DFT results

- clean silicon (111) surface with its 2×2 adatom–rest-atom reconstruction, surface Si atom (bonded to 3 Si; 1.1 Å below the adsorbate-free surface's top heavy atom) beside intact adsorbed acetic acid, coverage 0.65 per nm²: PBEsol ΔSCF on r2SCAN+rVV10 geometries (remark: the real surface's full reconstruction is left out; at best metastable, as a reacted form is lower; a bond of the surface opens) E$_B$(Si 2p3/2) (adsorbate-free surface E$_{vac}$ = 0, calibrated to one experimental line) 103.52 eV, Si 2p3/2 binding energy shift relative to the substrate peak -0.71 eV
- bare β-Si$_3$N$_4$ (0001) surface, surface Si atom (bonded to 3 N, and to O of the adsorbate; 0.3 Å below the adsorbate-free surface's top heavy atom; Si-N 1.70 to 1.77 Å, Si-adsorbate O 1.69 Å) beside intact adsorbed CoCp(CO)2, coverage 0.67 per nm²: PBEsol ΔSCF on r2SCAN+rVV10 geometries (remark: its lab check passed, but had no case like this; the surface is metastable, as it has a lower form) E$_B$(Si 2p3/2) (adsorbate-free surface E$_{vac}$ = 0, calibrated to one experimental line) 107.79 eV, Si 2p3/2 binding energy shift relative to the substrate peak 1.06 eV